Crystal, Symmetry, System, Theory, Remark, Result
reaction WH2(Cp)* → WH2* + (Cp)* on W(110), -, -, rev-vdW-DF2, DFT didn't follow the whole path, "W–C distance in the transition state, breaking bond 2.80 Å; transition-state imaginary-mode wavenumber with immobile slab atoms, sign dropped 82 cm^-1; Bader charge on the adsorbate in the transition state (net) -1.61 e; zero-point vibrational energy correction to the forward reaction barrier -0.17 eV"
gas-phase EI fragmentation pathway SiH2FBr + e⁻ → SiH2Br + F⁺ + 2e⁻, -, -, ωB97M-V//ωB97X-D3(BJ), not checked against measurements, "E_th (thermochemical, 0 K) 23.96 eV"
"the aqueous cleavage of the Zn-O bond of Zn(OH)(H2O)2-OGa(OH)2(H2O) (a cluster model of an oxide of In, Ga, Zn or Sn, such as IGZO or ITO) by acid hydrolysis with H3O⁺", -, "3 further explicit waters, etchant at 1 mol/L, hydrolysis", ωB97M-V/SMD//B3LYP-D4, "this method missed its lab check; includes the metal's uptake of water; the metal may hold too few waters; forms with a further bridge, which can be much lower, were left out", "E_elec(RC) rel. to isolated reactants -134.3 kJ mol⁻¹; ΔE_elec(TS, Zn–O cleavage) vs. separated reactants -109.4 kJ mol⁻¹; ΔE_elec of the product complex vs. separated reactants -118.5 kJ mol⁻¹"
a-GaZnO (Ga:Zn = 1:1), -, "O atom (bonded to 1 Ga and 3 Zn; to 1 Ga and 2 Zn without the defect; 3.81 Å from the defect) at an O vacancy holding one H (charge -1; as H on metal; the missing O was bonded to 2 Ga and 2 Zn; nearest metals Ga at 1.3 Å, Zn at 1.8 Å, Zn at 2.1 Å, Zn at 3.2 Å and Zn at 3.4 Å)", LAK on r2SCAN geometries, "such values missed their lab check; a learned potential made the glass; metals trap two of the electrons, and in HSE06 such forms are almost never as stable as charge +1", electric quadrupole coupling constant C_Q of the O-17 nucleus 1.97 MHz
aluminum interstitial in amorphous CaMgSi2O6, -, "charge state 0, averaged over the lowest-energy site in each cell", HSE06 on r2SCAN geometries, not checked against measurements; a learned potential made the glass; charge or spin leaves the guest in some cells, formation energy with μ_Al set to the energy of an isolated Al atom -2.53 eV
interstitial N at the metastable form of the coincidence interface of Al-terminated θ-CuAl2(001) with N-terminated WC-type TaN(0001), -, "solute coverage 1 atom per 1.08 nm², 3:15 coincidence cell, 15° rotation, TaN strained 0.1% and -3.7%", r2SCAN meta-GGA, "not checked against measurements; an idealized interface, with no sites tried inside the TaN; the clean interface may be only metastable; a lower structure may exist; the fracture surfaces are metastable; the conductor would break within itself first", "E_seg^FS, interstitial solute from bulk CuAl2 to the TaN fracture surface (negative = bound) 2.12 eV"
clean Cu2O(111) surface, -, "ordered monolayer of the thiol C11H24OS (R-SH → RS* + H*, R = 11-hydroxyundecyl, H* on a surface anion), 4.84 molecules/nm², 3 per cell", optB88-vdW on rev-vdW-DF2 geometries, "not checked against measurements; a non-stoichiometric surface may be more stable; the molecules pull a cation off the surface, and may etch it", monolayer formation energy per molecule from the uncoated substrate and the vapor (negative values favorable) -3.07 eV
gaseous MoH(CO), -, name: carbonylhydridomolybdenum, ωB97M-V//ωB97X-D3(BJ), not checked against measurements; a ground state's spin is unsure, adiabatic electron affinity EA_ad 0.92 eV; anion vertical detachment energy 1.26 eV
SiO2 on the Si3N4 substrate, -, Si atom (bonded to 4 O at 1.61 to 1.63 Å; 1.7 Å into the amorphous SiO2 from the interface) in a stack, HSE06 hybrid DFT, one small model of the interface, IAO atomic charge of silicon in the electronic ground state 1.83 e
InGaZnO4, "P2/m, #10", "oxygen divacancy, ordered cation sublattice, most stable configuration taken separately for each charge state", r2SCAN meta-GGA, its two charges lie on unlike sites or axes; one charge would lose its carrier to a band; not checked against measurements, (0/2+) charge transition level above the VBM 1.84 eV; pressure coefficient of ε(+2/0) − E_V -57 meV/GPa; pressure coefficient of the energy separation from the (+2/0) level up to the CBM 77 meV/GPa
gas-phase reaction ScCl2Br → ScCl2 + Br, -, -, ωB97M-V//PBE0-D3(BJ), not checked against measurements, bond dissociation enthalpy at 298 K 414.1 kJ mol⁻¹; Gibbs free energy change of the reaction at 298 K and 1 bar 377 kJ mol⁻¹; Gibbs free energy change of the reaction at 500 K and 1 bar 350 kJ mol⁻¹; Gibbs free energy change of the reaction at 700 K and 1 bar 323 kJ mol⁻¹
L12 TiRh3, -, -, r2SCAN with spin–orbit coupling, not checked against measurements, squared free-carrier (Drude) plasma energy 37.3 eV²
HfZrO4, "Pc, #7", "germanium on the hafnium site, polar orthorhombic phase, Hf and Zr in alternate (001) planes, charge -2, atom: O with 2 Zr at 2.06 to 2.18 Å, 1 Hf at 2.07 Å and 1 Ge at 2.66 Å, 2.7 Å from the defect", r2SCAN meta-GGA, -, O Bader charge q (ground state) -1.31 e; change in O Bader charge relative to the perfect crystal 0.04 e
gaseous dichlorodioxomolybdenum (MoO2Cl2), -, "Cl atom (bonded to Mo; one of 2 alike), isolated molecular species", r2SCAN ΔSCF on r2SCAN+rVV10 geometries, "its lab check passed, but lacked some of these elements", "Cl 2p3/2 binding energy (referenced to the vacuum level, calibrated to one measured line) 206.54 eV; E_B(Cl 2p3/2) − E_B(Cl 2p3/2, Cl bonded to H in HCl gas) -0.85 eV; initial-state contribution to the Cl 2p3/2 core-level shift relative to Cl bonded to H in gas-phase HCl 0.66 eV; screening term in ΔE_B(Cl 2p3/2) relative to H-bound Cl in HCl(g) -1.51 eV"
"hcp Ru(10-11) with a flat, clean surface", -, "as-cut d_12 = 0.34 Å, 105 Å² surface cell", r2SCAN meta-GGA, not checked against measurements, share of surface-reflected electrons that conserve k∥ 1; fraction of electrons reflected into a different band 0.51
delta-Ni5Ga3, -, a < b setting, HSE06 hybrid DFT, "not checked against measurements; this method has a lower state, which isn't used", "product of bulk resistivity and electron mean free path for current along a, with constant mean free path 10.5 ×10⁻¹⁶ Ω m²; ρ₀λ product along b (constant mean free path approximation) 16.2 ×10⁻¹⁶ Ω m²; resistivity–mean free path product for transport along c, constant-λ approximation 13.5 ×10⁻¹⁶ Ω m²; (ρ₀λ)_avg, average over transport directions, constant mean free path 13.0 ×10⁻¹⁶ Ω m²"
all-amorphous HfO2-on-In2O3 stack, -, Hf atom (bonded to 5 O at 1.95 to 2.18 Å; 3.2 Å into the amorphous HfO2 from the interface) in a stack, HSE06 ΔSCF, atoms' shifts narrowly missed their lab check; one small model of the interface; the frozen core made Hf's shifts 21% too large in test molecules, Hf 4f binding energy shift relative to the average inside the amorphous HfO2 0.27 eV
conversion of [Zr(OH)4(H2O)2] to [Zr(H3SiO4)(OH)3(H2O)2] in water with uptake of H4SiO4 and release of H2O, -, "ligand, in any protonation state: silicate", ωB97M-V/SMD//B3LYP-D4 with 12 explicit outer waters, "not checked against measurements, and ωB97M-V/SMD's mean absolute error on binding constants is 1.8 log units", common logarithm of the reaction equilibrium constant at 25 °C 4.9; standard Gibbs free energy change for the reaction at 25 °C -27.8 kJ mol⁻¹
β-Si3N4 (0001) with surface densities of 6.0 nm⁻² for NH2 and 6.0 nm⁻² for NH, -, "C atom (in C4H10Al; bonded to 3 H and C; one of 2 alike) of the adsorbed product of the step N-H* + AlEt3 → N-AlEt2* + C2H6, adsorbed at a surface density of 0.67 × 10¹⁴ per cm²", r2SCAN ΔSCF on r2SCAN+rVV10 geometries, "its lab check passed, but had no case like this; the product may have lower forms", C 1s core-electron binding energy (CEBE) from the adsorbate-free substrate's vacuum level on a scale anchored to one measured line 288.58 eV
Y2Al3Si2, "C2/m, #12", "structure optimized with r2SCAN, axes chosen so that a > c > b", LAK + Boltzmann transport with a constant mean free path, the same calculation in r2SCAN missed its lab check, "low-field ordinary Hall constant at 295 K, averaged over field directions (positive if hole-like) 4.98 ×10⁻¹⁰ m³/C"
alpha-quartz SiO2, "P3221, #154", "silicon monovacancy next to fluorine on the oxygen site, charge -1, C1 symmetry, local vibrational mode: the highest of 2, mainly a stretch of O-O, in a phonon gap", r2SCAN meta-GGA, "its lab check passed, but had no case like this", Δω_harm (¹⁶O → ¹⁸O at the defect O) -18.6 cm^-1; isotopic shift in harmonic frequency on substituting ¹⁸O for ¹⁶O at a site 1.48 Å from the defect's O -23.6 cm^-1
Al(CH3CH(CH2)CH3)2(acac) adsorbed on the Al/Rh-terminated RhAl(110) surface, -, acac: acetylacetonate, detailed balance with unit sticking on rev-vdW-DF2, this method missed its lab check on binding energies, log10 k_des (s⁻¹) at 200 °C 2.2; log10 k_des (s⁻¹) at 300 °C 5.6; log10 k_des (s⁻¹) at 400 °C 7.9
wurtzite GaN with Li on 12.5% of the cation sites and Ti on 25% of the cation sites, -, "stress-free, one quasi-random Ga30Ti12Li6N48 cell", r2SCAN+rVV10, -, average Born effective charge of Ga perpendicular to the c axis 2.77 e; mean BEC of Ga along c 2.94 e; average Born effective charge of Li perpendicular to the c axis 0.96 e; mean BEC of Li along c 1.09 e; average Born effective charge of Ti perpendicular to the c axis 3.61 e; mean BEC of Ti along c 3.95 e
adsorbed H2O on Ge(110):H with every surface Ge site bearing one H, -, "undissociated, 0.74 molecules/nm²", r2SCAN+rVV10, not checked against measurements, binding energy to the surface (negative if bound) -0.15 eV